Simulation summary

Mn2P2S7 (space group C2) was studied in r²SCAN, where its rms displacement along one axis at 0 K (Mn) equals 0.055 Å, its rms displacement along one axis at 0 K (P) equals 0.049 Å and its rms displacement along one axis at 0 K (S) equals 0.059 Å.
CaAu$_2$S$_4$O$_{16}$ (space group No. 12) was studied in r²SCAN, where its rms displacement at 298 K (S, a) equals 0.111 Å, its rms displacement at 298 K (S, b) equals 0.089 Å, its rms displacement at 298 K (S, c) equals 0.109 Å, its rms displacement at 298 K (O, a) equals 0.126 Å, its rms displacement at 298 K (O, b) equals 0.114 Å and its rms displacement at 298 K (O, c) equals 0.129 Å.
Within r²SCAN, the 193Ir Mössbauer parameters of Cu$_3$IrSr$_2$Ge$_4$ (space group No. 115) is found to have a quadrupole splitting (Ir) of -0.94 mm/s, a field gradient Vzz (Ir) of -6.08 ×10²¹ V/m² and a field gradient's asymmetry (Ir) of 0.00.
Within r2SCAN with hybrid band edges, a-Ba$_{0.6}$Al$_{0.4}$O$_{1.2}$ deposited on InGaAs$_2$ (remark: a learned potential made the glass; this method failed its lab check) is found to have a hole barrier of 1.972 eV.